Sr2CoO4 (space group I4/mmm), (101) surface, ending in half a plane of O over Sr by DFT-r2SCAN => outward displacement of the outermost O atoms relative to the slab centre -0.04 Å